When orthorhombic Cr₂CN (Ama2) is calculated with TPSS (remark: doubtful: it includes the strain energy of another functional's geometry), the energy relative to the P-6m2 order is 7.581 meV/atom. When orthorhombic LiSr₂AgP₂ (lithium strontium silver phosphide) (Amm2) is calculated with WC (remark: doubtful: it includes the strain energy of another functional's geometry), the energy relative to the P-6m2 order is 1.145 meV/atom. We ran HSE12s on Zr4AlIn (Pmma) (remark: doubtful: it includes the strain energy of another functional's geometry) and found that its energy relative to the P-6m2 order is -0.868 meV/atom. When orthorhombic Na₂AgAuTe₂ (sodium silver gold telluride) (Ama2) is calculated with GGA-PBEsol, the energy relative to the P-6m2 order is 4.607 meV/atom. We ran BEEF-vdW on orthorhombic Li₂Ba₂AsBi (Ama2) (remark: doubtful: it includes the strain energy of another functional's geometry) and found that its energy relative to the P-6m2 order is -2.085 meV/atom. When hexagonal Y-Ru-Al-Sn compound YRu₃AlSn (P6/mmm) is calculated with HSE (remark: doubtful: it includes the strain energy of another functional's geometry), the energy relative to the P-6m2 order is -8.938 meV/atom. When hexagonal Na₂TaVS₄ (sodium tantalum vanadium sulfide) (P-6) is calculated with SCAN (remark: doubtful: it includes the strain energy of another functional's geometry), the energy relative to the P-6m2 order is -3.465 meV/atom. When orthorhombic Ag-Au-In compound AgAuIn₄ (Amm2) is calculated with MACE-MPA-0 (machine-learned potential) (remark: doubtful: the cells may differ in a second way, such as a distortion that only some of them made, so their differences needn't come from the stated change), the energy relative to the P-6m2 order is -15.73 meV/atom. When orthorhombic Ca₂Cu₂AsSb (Pmmn) is calculated with r²SCAN, the energy relative to the P-6m2 order is -12.73 meV/atom. We ran HSE on Cs4RbKBi2 (P-6) and found that its energy relative to the P-6m2 order is -1.038 meV/atom.